Computed values

We ran r2SCAN+rVV10//rev-vdW-DF2 on the dissociation of SiHF₂* into SiF₂* and H* on the Si-terminated HfSi(210) surface (lattice parameters b < c < a) (remark: the same calculation in rev-vdW-DF2 missed its lab check) and found that its intrinsic activation energy of the surface step, from the adsorbed reactant is 0.26 eV.
We ran RPBE//rev-vdW-DF2 on breakdown of (CH₃)₂NNH₂* into N(CH₃)₂* and NH₂* on an Ru(0001) surface carrying a preadsorbed F layer of 11.8 atoms per nm² (cell cross-section 1.02 nm^2) (remark: the barrier may be too high, as the path starts above the reactants' lowest state) and found that its intrinsic activation energy of the surface step, from the adsorbed reactant is 2.59 eV and its ΔΔE_TS (covered − clean, each vs. gas phase) is 1.72 eV.
We ran r2SCAN+rVV10//rev-vdW-DF2 on the reaction H2* → 2 H* on Si-terminated tetragonal WSi2(112) precovered with 12.1 Si per nm² (1.24 nm² cell) (remark: the same calculation in rev-vdW-DF2 missed its lab check on clean surfaces' barriers; the surface itself rearranges) and found that its intrinsic activation energy of the surface step, from the adsorbed reactant is 1.00 eV, its reverse E_a relative to isolated adsorbed products is 1.77 eV, its E_TS − E(gas-phase reactant) is 0.93 eV and its ΔΔE_TS (covered − clean, each vs. gas phase) is 0.38 eV.
When HCOOH(ad) → CHOH(ad) + O(ad) on EtCp/Mo(110) (EtCp precoverage 2.3 × 10¹⁴ cm⁻²) (cell cross-section 1.75 nm^2) is calculated with r2SCAN+rVV10//rev-vdW-DF2 (remark: the same calculation in rev-vdW-DF2 missed its lab check on clean surfaces' barriers), the intrinsic activation energy of the surface step, from the adsorbed reactant is 0.71 eV and the reverse E_a relative to isolated adsorbed products is 2.04 eV.
We ran RPBE//rev-vdW-DF2 on CC(O)CO(ads) → CC(C)O(ads) + O(ads) on the Ir(100) surface and found that its intrinsic activation energy of the surface step, from the adsorbed reactant is 1.50 eV.
When Si₃H₈* → SiH₃SiHSiH₃* + H* on Ni/Si-terminated NiSi(111) with 1.9 (Cp) per nm² already adsorbed (cell cross-section 1.54 nm^2) is calculated with optB88-vdW//rev-vdW-DF2 (remark: the same calculation in rev-vdW-DF2 missed its lab check on clean surfaces' barriers; the saddle has no imaginary mode on a rigid slab; getting through the layer probably has a higher barrier), the intrinsic activation energy of the surface step, from the adsorbed reactant is 0.25 eV, the reverse E_a relative to isolated adsorbed products is 1.66 eV and the E_TS − E(gas-phase reactant) is -0.54 eV.
When the decomposition of chemisorbed or physisorbed CH₃CH to surface-bound CH₃C and H on Hf/N-terminated HfN(100) is calculated with r2SCAN+rVV10//rev-vdW-DF2 (remark: the same calculation in rev-vdW-DF2 missed its lab check), the intrinsic activation energy of the surface step, from the adsorbed reactant is 1.51 eV.
When the reaction SiH₃Cl* → SiH₂Cl* + H* on Co/Si-terminated CoSi(100) precovered with 1.9 (EtCp) per nm² (cell cross-section 1.56 nm^2) is calculated with RPBE//rev-vdW-DF2 (remark: it may split as it lands), the intrinsic activation energy of the surface step, from the adsorbed reactant is 0.41 eV.
We ran r2SCAN+rVV10//rev-vdW-DF2 on the reaction Al(CH3CH(CH2)CH3)F* → AlF* + CH3CH(CH2)CH3* on Al-terminated Ni2Al3(10-11) (remark: the same calculation in rev-vdW-DF2 missed its lab check) and found that its intrinsic activation energy of the surface step, from the adsorbed reactant is 0.85 eV.
When the reaction Si2H6* → 2 SiH3* on Si-terminated tetragonal MoSi2(112) precovered with 6.5 Br per nm² (1.24 nm² cell) is calculated with optB88-vdW//rev-vdW-DF2 (remark: the same calculation in rev-vdW-DF2 missed its lab check on clean surfaces' barriers; the surface itself rearranges; the layer has a lower arrangement that the search missed; DFT didn't follow the whole path), the intrinsic activation energy of the surface step, from the adsorbed reactant is 1.84 eV.
We ran RPBE//rev-vdW-DF2 on the reaction CHNH2* → NH2* + CH* on Al-terminated NiAl(100) and found that its intrinsic activation energy of the surface step, from the adsorbed reactant is 0.89 eV.
We ran r2SCAN+rVV10//rev-vdW-DF2 on the reaction AlCpI2* → AlI2* + (Cp)* on Al/Rh-terminated RhAl(110) (remark: the same calculation in rev-vdW-DF2 missed its lab check; an adsorbate's ring lies on the surface, and has nearly left its metal; the barrier may be far too high, as the path may not begin at the reactant's lowest pose; only an estimate, as no saddle converged) and found that its intrinsic activation energy of the surface step, from the adsorbed reactant is 0.34 eV.
When acetylacetonate release RhO(acac)* → RhO* + acac* on rhodium (100) (acac: acetylacetonate) is calculated with r2SCAN+rVV10//rev-vdW-DF2 (remark: the same calculation in rev-vdW-DF2 missed its lab check), the intrinsic activation energy of the surface step, from the adsorbed reactant is 0.69 eV.
When the elementary step AlI₃* → AlI₂* + I* on Al₃Sc(111) (Al/Sc termination, Br precoverage 7.7 nm⁻²) (cell cross-section 1.16 nm^2) is calculated with rev-vdW-DF2 (remark: this method missed its lab check on clean surfaces' barriers), the intrinsic activation energy of the surface step, from the adsorbed reactant is 1.53 eV and the E_TS − E(gas-phase reactant) is 0.85 eV.
We ran optB88-vdW//rev-vdW-DF2 on the reaction SiH3CH3* → SiH2CH3* + H* on Si-terminated C54-TiSi2(111) precovered with 10.3 CH3 per nm² (1.36 nm² cell) (remark: the same calculation in rev-vdW-DF2 missed its lab check on clean surfaces' barriers; the surface itself rearranges; the layer rearranges into a lower form than its reference; the layer has a lower arrangement that the search missed; the barrier may be too high, as the path starts above the reactants' lowest state; counts from the reactant's rearranged layer; may include a further rebuilding of the surface) and found that its intrinsic activation energy of the surface step, from the adsorbed reactant is 2.44 eV.
When the reaction Si3H8* → SiH3SiHSiH3* + H* on Ru/Si-terminated CsCl-type RuSi(110) precovered with 14.4 Si per nm² (0.97 nm² cell) is calculated with optB88-vdW//rev-vdW-DF2 (remark: the same calculation in rev-vdW-DF2 missed its lab check on clean surfaces' barriers; the surface itself rearranges), the intrinsic activation energy of the surface step, from the adsorbed reactant is 0.67 eV, the reverse E_a relative to isolated adsorbed products is 1.34 eV and the E_TS − E(gas-phase reactant) is 0.03 eV.